DFT results

TASK predicts that tetragonal VGe₂ (I4/mmm, no. 139) ([001]–[110] shear strain: +5.4%) has a density of states within about 0.2 eV of the Fermi level of 0.394 states/eV per atom and a mean Fermi velocity of 5.319 10⁵ m/s.